| Formula | Space group | System | Theory | Remark | Result |
|---|---|---|---|---|---|
| CaBe2N2 | I4/mcm, tetragonal | (100) surface plane, 5.5 Å thin film | HSE06 | - | EA 2.46 eV |
| Nb5IrRh4 | P4/mmm | (110) surface, 4.0 Å film | GAM | doubtful | average DOS within approximately ±0.2 eV of the Fermi level 1.226 states/eV per atom |
| Y4CuIn | P21/m, monoclinic | (010) surface plane, 3.5 Å thin film | HSE06 | - | ionisation energy 2.79 eV |
| Tl2ReCl2Br4 | C2/m, monoclinic | - | HSE06 | not the ground state | max. atomic spin moment m_s 2.101 μ_B |
| CuSiO3 | Pmma, orthorhombic | - | LDA | not the ground state | max. atomic spin moment m_s 0.616 μ_B |
| TlAgMnSnBr6 | R3, rhombohedral | - | LDA | - | magnetic moment 0.50 Bohr magnetons per atom |
| TiTe2 | P63mc, hexagonal | Bi_Te (site 1 of 2), substitution level 1/16 | rVV10 | - | energy of substitution 1.22 eV |
| HfTi4Al2C3 | R-3m, rhombohedral | V_Al (q = 0), 40-atom supercell, referenced to the pure elements | SevenNet-0 (machine-learned potential) | - | ΔE_f 2.13 eV |